First-principles data

- Ba2AuO2I (R-3m): LAK calculated band gap 2.55 eV
- ZnIn2GeO6 (R3), -2.4% uniaxial strain along [0001], other dimensions held: mBJ calculated band gap 3.51 eV
- Ba2Ag2ZnO2Te2 (I4/mmm), on the lattice of Ba2Ag2ZnO2Se2: M08-HX calculated band gap 4.46 eV
- C8H10N2O6 (P1), at 3 GPa: DD-RSH-CAM calculated band gap 6.15 eV
- ordered Hg0.25Zn0.75Se (P-4m2): DFT-HSE06 calculated band gap 1.47 eV
- SiCl3 (R-3), -1.6% biaxial strain in the (0001) plane: HSE12 calculated band gap 6.78 eV
- Ba2PbBr3I3 (P3): DFT-HSE06 calculated band gap 3.81 eV
- Ti4Si2SnPb (P2/m): DFT-HSE06 calculated band gap 0.00 eV